trigonal Au2CoIn (P3m1), cell parameters taken from Au2AgIn | DFT-PBE | net magnetic moment μ: 0.43 Bohr magnetons per atom
Ag2GaVTe4 (I-4) | BLYP | net magnetic moment μ: 0.25 Bohr magnetons per atom
rhombohedral perovskite lanthanum orthochromite, -0.75% [0001] uniaxial strain | DFT-PBEsol | net magnetic moment μ: 0.00 Bohr magnetons per atom
Mn3Zn5O8 (Cm) | DFT (r2SCAN) | net magnetic moment μ: 0.31 Bohr magnetons per atom